Computed values

Task: estimate the harmonic transition-state theory on RPBE//rev-vdW-DF2 result for the reaction Si2Cl6* → 2 SiCl3* on Si/Ti-terminated C54-TiSi2(131) (axes a < b < c) (remark: the path may rise further; only an estimate, as no saddle converged; the reactant is unbound in this method, so this means little).
Answer: log10 of the forward rate constant in s⁻¹ at 200 °C 4.7, log10 of the forward rate constant in s⁻¹ at 300 °C 6.1 and log10 of the forward rate constant in s⁻¹ at 400 °C 7.1

Q: What does harmonic transition-state theory on RPBE//rev-vdW-DF2 give for the reaction Al(CH3)2Cl* + RuCl4* → Al(CH3)2Cl2* + RuCl3* on Al/Ru-terminated RuAl(110) (remark: close to its periodic image, so may depend on the cell's size; only an estimate, as no saddle converged; further bonds break past the saddle)?
A: The lg(kf/s⁻¹) at 200 °C, site-normalised, unit coverages is -7.3, the lg(kf/s⁻¹) at 300 °C, site-normalised, unit coverages is -3.8 and the lg(kf/s⁻¹) at 400 °C, site-normalised, unit coverages is -1.3.

Task: estimate the harmonic transition-state theory on r2SCAN+rVV10//rev-vdW-DF2 result for the reaction Ru(EtCp)(dmpd)* → Ru(CH3C(CH2)CHC(CH2)CH2)(EtCp)* + H* on Ru(10-15) precovered with 1.2 (EtCp) per nm² (1.69 nm² cell, dmpd: 2,4-dimethylpentadienyl) (remark: the same calculation in rev-vdW-DF2 missed its lab check on clean surfaces' barriers; may be too fast, as any rise to the separated fragments isn't counted).
Answer: log10 of the forward rate constant in s⁻¹ at 200 °C 7.3, log10 of the forward rate constant in s⁻¹ at 300 °C 8.2, log10 of the forward rate constant in s⁻¹ at 400 °C 8.9 and log10 of the unblocked reaction probability per gas-surface encounter at 300 °C (no blocking by the layer) 0.0

Task: estimate the harmonic transition-state theory on rev-vdW-DF2 result for the reaction Ti(HCl)(NH2)CpCl* → Ti(NH2)CpCl* + HCl* on N/Ti-terminated TiN(100) (remark: this method missed its lab check on barriers; close to its periodic image, so may depend on the cell's size; a reactant or product has no intact minimum).
Answer: log10 of the forward rate constant in s⁻¹ at 200 °C 11.2, log10 of the forward rate constant in s⁻¹ at 300 °C 11.6 and log10 of the forward rate constant in s⁻¹ at 400 °C 11.8

Task: estimate the harmonic transition-state theory on rev-vdW-DF2 result for the reaction N2H4* + F* → NH2NH* + HF* on Mo(321) precovered with 10.8 F per nm² (1.11 nm² cell) (remark: this method missed its lab check on clean surfaces' barriers; the layer rearranges into a higher form than its reference, and a lower one may exist).
Answer: lg(kf/s⁻¹) at 200 °C, site-normalised, unit coverages 3.7, lg(kf/s⁻¹) at 300 °C, site-normalised, unit coverages 5.3 and lg(kf/s⁻¹) at 400 °C, site-normalised, unit coverages 6.3

Q: What does harmonic transition-state theory on rev-vdW-DF2 give for the reaction TiCpCl2* → TiCl2* + (Cp)* on Si-terminated TiSi(210) (axes b < c < a) (remark: this method missed its lab check on barriers; DFT didn't follow the whole path)?
A: The log10 of the forward rate constant in s⁻¹ at 200 °C is 1.2, the log10 of the forward rate constant in s⁻¹ at 300 °C is 3.3, the log10 of the forward rate constant in s⁻¹ at 400 °C is 4.8 and the log10 of the reverse rate coefficient in s⁻¹ per surface site at 300 °C, for unit coverages of the reacting species is 8.2.

Task: estimate the harmonic transition-state theory on r2SCAN+rVV10//rev-vdW-DF2 result for the fragmentation of surface-bound Ni(CH2CHCH2)2 into surface-bound Ni(CH2CHCH2) and CH2CHCH2 on NiAl(110) with Al/Ni termination and a pre-existing Ni adlayer of 22.4 atoms nm⁻² (0.94 nm² cell) (remark: the same calculation in rev-vdW-DF2 missed its lab check on clean surfaces' barriers; the surface itself rearranges; may include the slab's own magnetism; the layer rearranges into a higher form than its reference, and a lower one may exist; an adsorbed state may be short-lived; the barrier may be too high, as the path starts above the reactants' lowest state; the saddle has no imaginary mode on a rigid slab; the saddle is mainly another motion than the bond's breaking; may be too fast, as any rise to the separated fragments isn't counted).
Answer: log10 of the forward rate constant in s⁻¹ at 200 °C 7.7, log10 of the forward rate constant in s⁻¹ at 300 °C 8.5 and log10 of the forward rate constant in s⁻¹ at 400 °C 9.1

Q: What does harmonic transition-state theory on optB88-vdW//rev-vdW-DF2 give for the reaction (CH3)2NNH2* → N(CH3)2* + NH2* on Rh(111) precovered with 1.9 (MeCp) per nm² (1.57 nm² cell) (remark: the same calculation in rev-vdW-DF2 missed its lab check on clean surfaces' barriers; may be too fast, as any rise to the separated fragments isn't counted)?
A: The log10 of the forward rate constant in s⁻¹ at 200 °C is 9.4, the log10 of the forward rate constant in s⁻¹ at 300 °C is 10.0 and the log10 of the forward rate constant in s⁻¹ at 400 °C is 10.4.

Task: estimate the harmonic transition-state theory on r2SCAN+rVV10//rev-vdW-DF2 result for the reaction Co(tmeda)Cl2* → CoCl2* + tmeda* on Co/Si-terminated CoSi2(110) (tmeda: tetramethylethylenediamine) (remark: the same calculation in rev-vdW-DF2 missed its lab check on barriers; the path may rise further; only an estimate, as no saddle converged).
Answer: log10 of the forward rate constant in s⁻¹ at 200 °C 10.5, log10 of the forward rate constant in s⁻¹ at 300 °C 11.1, log10 of the forward rate constant in s⁻¹ at 400 °C 11.5, log10 of the reverse rate coefficient in s⁻¹ per surface site at 300 °C, for unit coverages of the reacting species 8.0 and log10 of the probability of reaction per surface impingement from the gas at 300 °C 0.0

Q: What does harmonic transition-state theory on optB88-vdW//rev-vdW-DF2 give for the reaction [CH3][N]1[SiH]2[N]([CH3])[C]12[CH3]* → [CH3][N]1[Si]2[N]([CH3])[C]12[CH3]* + H* on Ni/Si-terminated NiSi(010) (axes b < a < c) (remark: the same calculation in rev-vdW-DF2 missed its lab check on barriers; a pose with a barely broken bond is lower; it probably has a faster way to split)?
A: The log10 of the forward rate constant in s⁻¹ at 200 °C is 9.9, the log10 of the forward rate constant in s⁻¹ at 300 °C is 11.1 and the log10 of the forward rate constant in s⁻¹ at 400 °C is 11.9.

Q: What does harmonic transition-state theory on rev-vdW-DF2 give for the reaction AlH3Cl* → AlH3* + Cl* on Al-terminated D023-ZrAl3(110) (remark: this method missed its lab check on barriers)?
A: The log10 of the forward rate constant in s⁻¹ at 200 °C is 11.4, the log10 of the forward rate constant in s⁻¹ at 300 °C is 11.6, the log10 of the forward rate constant in s⁻¹ at 400 °C is 11.8 and the log10 of the reverse rate coefficient in s⁻¹ per surface site at 300 °C, for unit coverages of the reacting species is 8.4.

Q: What does harmonic transition-state theory on RPBE//rev-vdW-DF2 give for cleavage of Si3H8* into SiH3SiH2SiH2* + H* on a Mo3Si(110) slab terminated by Si and pre-covered by 3.0 CO per nm² (1.35 nm² cell) (remark: it may split as it lands)?
A: The log10 of the forward rate constant in s⁻¹ at 200 °C is 11.6, the log10 of the forward rate constant in s⁻¹ at 300 °C is 12.0 and the log10 of the forward rate constant in s⁻¹ at 400 °C is 12.2.